tetragonal Mn1 Nb1 Pd6 (P4/mmm, No. 123) was studied in DFT (r2SCAN), where its E$_f$ equals -0.4 eV/atom.